Phosphorus substituting for selenium in SeZn (space group #136) (substitution level 1/16) was studied in r2SCAN+SOC (remark: doubtful: it includes the strain energy of another functional's geometry), where its substitution energy equals 2.2 eV. AuPt2Zn3(110) surface (space group #123) (thickness t = 6.0 Å) was studied in PBEsol, where its density of states within about 0.2 eV of the Fermi level equals 0.371 states/eV per atom. Within LDA, phosphorus substituting for iridium in Ba2IrO4 (space group #139) (substitution level 1/5) is found to have a density of states within about 0.4 eV of the Fermi level of 0.359 states/eV per atom. A neutral vacancy on the chlorine sublattice (site 1 of 3) in Cl3HMn (space group #2) (vs. pure elements, 30 atoms/cell) was studied in HSE06 (remark: not the ground state; doubtful: it includes the strain energy of another functional's geometry), where its formation energy equals 2.5 eV. A neutral manganese-on-chromium antisite defect (next to 4 Cr and 4 Mn) in Cr2MnTi (space group #216) (supercell of 32 atoms) was studied in r2SCAN, where its density of states within about 0.4 eV of the Fermi level equals 0.703 states/eV per atom. Within optPBE-vdW, a neutral vacancy on the silver sublattice in AgIrRu6 (space group #123) (vs. pure elements, 32 atoms/cell) (remark: doubtful: it includes the strain energy of another functional's geometry) is found to have a formation energy of 0.8 eV. A (001)-oriented slab of BiClF2 (~14 Å thick, indexed on the ordered crystal's axes) was studied in MS-B86bl, where its electron affinity equals 4.3 eV. Within HSE06, niobium substituting for titanium (site 3 of 3) in CNTiW (space group #143) (substitution level 1/9) is found to have a density of states within about 0.4 eV of the Fermi level of 0.253 states/eV per atom. Within HSE12s, the (010) surface of Ba2SiO4 (space group P21/m) (8.5 Å film) is found to have an ionization energy of 6.5 eV. Mn3Ni(100) surface (space group #139) (thickness t = 3.5 Å) was studied in HSE06, where its work function equals 3.6 eV. Tellurium substituting for nickel in Al2NiO4 (space group #141) (substitution level 1/4) was studied in PBEsol, where its lattice constant a equals 5.765 Å, its lattice constant c equals 8.291 Å, its mean distance from the doped site to its 4 nearest neighbours equals 2.130 Å and its change in volume per atom equals 4.772 %. Within r2SCAN, silver substituting for gold (site 2 of 5) in Au14InZn (space group #123) (substitution level 1/28) is found to have a density of states within about 0.4 eV of the Fermi level of 0.306 states/eV per atom.